With DFT-PBEsol, we obtain for dipotassium sodium hexafluoroaluminate (K2NaAlF6) (space group Fm-3m, No. 225) an average electron effective mass of 0.53 m_0. Calculations on gamma-tungsten trioxide (+4.5% biaxial strain parallel to (001), zero out-of-plane strain) with DFT-PBE yield a strain-induced change in total energy of 43.76 meV atom⁻¹ and a direction-averaged in-plane stress σ_ip (positive for tension) of 8.936 GPa.